crystal	space group	system	functional	result
LaCuSb2(102)	P4/nmm, No. 129	-	PBEsol	vacuum work function 3.8 eV
Sr2Th3Si3C	P63/mcm	-	r²SCAN	incompressibility 66 GPa
K4Ti3S14	C2/c, No. 15	-	r²SCAN+rVV10	mean atomic volume 25 Å³ per atom
KGaTe2	I4/mcm, No. 140	-	HSE06	calculated lowest direct bandgap 1.70 eV; calculated energy gap including spin-orbit interaction 1.26 eV
BaIrO2	Cmcm, No. 63	-	r²SCAN	mean atomic volume 17 Å³ per atom
Na2SrTh2N4	R-3m, No. 166	-	HSE06	calculated bandgap 2.5 eV
ZnAl2O4 spinel	Fd-3m	-	an optimally tuned hybrid (PBE-based, with a spin-orbit correction)	calculated optimally tuned hybrid-functional separation between the lowest direct gap and the fundamental gap 0.00 eV
ZrAuGa	P63mc	-	r²SCAN	calculated density 10.66 g/cm³; signed distance to the hull of all other phases (positive above) -46 meV per atom; energy of cohesion 4.67 eV atom⁻¹; density of states at the Fermi level 0.30 per eV per atom
NaAlS2	R-3m, No. 166	-	r²SCAN+rVV10	incompressibility 68 GPa
NiW4S8	P21/m, No. 11	-	HSE06	calculated lowest direct bandgap 1.18 eV; calculated energy gap including spin-orbit interaction 0.86 eV
Ru3Zn	Pmma, No. 51	-	LDA	formation enthalpy 0.1 eV atom⁻¹
NbMoS4	Pmmn	no spin	r²SCAN	formation enthalpy -1.1 eV atom⁻¹
Ca4Ag4BAs3S12	R3	-	r²SCAN	mean atomic volume 25 Å³ per atom
CsAlTa4Te4	P4/m	-	r²SCAN+rVV10	weighted surface energy γ̄ (Wulff shape) 0.22 J/m^2; percentage area of the main crystallographic form in the equilibrium habit 93 %; flatness of the Wulff construction 1; elongation ratio of the Wulff shape 6.85; Wadell sphericity of the Wulff polyhedron 0.60; nanoparticle formation energy (size 5 nm) -0.499 eV atom⁻¹
pseudobrookite Sc2TiO5	-	-	r²SCAN	mean atomic volume 12 Å³ per atom
Ta4RePt2	I4/mmm, No. 139	-	r²SCAN	formation enthalpy -0.5 eV atom⁻¹